Simulation summary

- the aqueous cleavage of the Si-Ge bond of Si(GeH3)(OH)2-GeH3 (a cluster model of SiGe) by HF2⁻, 6 further explicit waters, etchant at 1 mol/L, associative path: PBE0-D3(BJ)/SMD//B3LYP-D4 (remark: this method missed its lab check) product-complex free energy at 25 °C, referenced to the free reactants -69.8 kJ/mol
- aqueous-phase reaction Si(OH)₃-Si(SiH₃)₂GeH₃ + F⁻ (Si–Si cleavage, SiGe cluster model), 3 additional explicit H₂O, etchant at 1 mol L⁻¹, associative reaction path: ωB97M-V/SMD//B3LYP-D4 (remark: this method missed its lab check) product-complex free energy at 25 °C, referenced to the free reactants -71.4 kJ/mol
- reaction of the OH⁻ anion with Ge(SiH₃)(OH)₂–SiH₃ (model compound for SiGe) that cleaves the Ge–Si linkage in water, 2 additional explicit H₂O, etchant at 1 mol L⁻¹, associative reaction path: ωB97M-V/SMD//B3LYP-D4 (remark: this method missed its lab check) product-complex free energy at 25 °C, referenced to the free reactants -30.6 kJ/mol
- the aqueous cleavage of the Si-B bond of SiF3-BH3⁻ (a cluster model of boron-doped silicon) by HF2⁻, 3 further explicit waters, etchant at 1 mol/L, associative path: DLPNO-CCSD(T)/CBS//B3LYP-D4 plus ωB97M-V/SMD solvation (remark: this method missed its lab check; continuum solvation is poor at so high a charge) product-complex free energy at 25 °C, referenced to the free reactants -93.0 kJ/mol
- breaking of the Ti-O bond in a cluster model of TiO₂, TiF₃-OTi(OH)₃, on reaction with F⁻ in the aqueous phase, 3 additional explicit waters, etchant concentration 1 mol/L, via initial coordination of the entering group to the metal: LC-ωPBE-D3(BJ)/SMD//B3LYP-D4 (remark: this method missed its lab check; includes the metal's uptake of water; the metal may hold too few waters; forms with a further bridge, which can be much lower, were left out) product-complex free energy at 25 °C, referenced to the free reactants -28.3 kJ/mol
- scission of the germanium–oxygen bond in Ge(OH)₃-OSiH₃ (a molecular model for the oxide of SiGe) by HF in water, 4 additional explicit H₂O, etchant at 1 mol L⁻¹, associative reaction path: ωB97M-V/C-PCM//B3LYP-D4 (remark: this method missed its lab check) product-complex free energy at 25 °C, referenced to the free reactants 21.7 kJ/mol
- aqueous cleavage of the Si-O bond of Si(OSi(OH)3)2(OH)-OSi(OH)3 (a cluster model of SiO2) by H3PO4, 3 additional explicit H₂O, etchant at 1 mol L⁻¹, associative reaction path: ωB97M-V/SMD//B3LYP-D4 (remark: this method missed its lab check) product-complex free energy at 25 °C, referenced to the free reactants 23.6 kJ/mol
- aqueous Ti(OH)₃-OTi(OH)₃ + H₃PO₄ reaction (Ti–O cleavage, TiO₂ cluster model), etchant at 1 mol/L, no additional explicit waters, path with prior binding of the new group to the metal: ωB97M-V/SMD//B3LYP-D4 (remark: this method missed its lab check; includes the metal's uptake of water; the metal may hold too few waters; forms with a further bridge, which can be much lower, were left out) product-complex free energy at 25 °C, referenced to the free reactants -3.7 kJ/mol
- F⁻-induced scission of the Hf–O bond of Hf(OSiH₃)₂(OH)-OSiH₃ (a model cluster for Hf silicate) in water, 3 additional explicit waters, etchant concentration 1 mol/L, via initial coordination of the entering group to the metal: LC-ωPBE-D3(BJ)/SMD//B3LYP-D4 (remark: this method missed its lab check; includes the metal's uptake of water; the metal may hold too few waters; forms with a further bridge, which can be much lower, were left out) product-complex free energy at 25 °C, referenced to the free reactants -45.4 kJ/mol
- SiF₃-CH₂NH₂ cluster (modelling a low-k film, as deposited or after a plasma) undergoing Si-C bond cleavage by OH⁻ in water, 3 additional explicit H₂O, etchant at 1 mol L⁻¹, associative reaction path: LC-ωPBE-D3(BJ)/SMD//B3LYP-D4 (remark: this method missed its lab check) product-complex free energy at 25 °C, referenced to the free reactants -168.4 kJ/mol